Calculated properties

At the r2SCAN level, migration of the boron interstitial in divanadium nitride (P3̄1m, no. 162) (rate-limiting saddle for three-dimensional diffusion, B bonded to 6 V, with host N atoms pushed off their ideal sites) shows a QTAIM atomic charge q(B) of -1.51 e and a Bader atomic volume of boron of 10.6 Å^3.

At the r2SCAN level, migration of the boron interstitial in Ti₂AlN (P6₃/mmc, no. 194) ((001) in-plane diffusion, highest-lying saddle configuration, boron neighboured by 3 Al and 2 Ti) shows a QTAIM atomic charge q(B) of -2.30 e and a Bader atomic volume of boron of 18.3 Å^3.

According to r2SCAN, vanadium (V, which isn't a vacancy) on B's site in BN (F-43m) (charge +2, atom: B with 4 N at 1.53 to 1.59 Å, 2.6 Å from the defect) has a ground-state q_Bader(B) of 2.20 e and a Δq_Bader(B) relative to the pristine bulk of 0.01 e.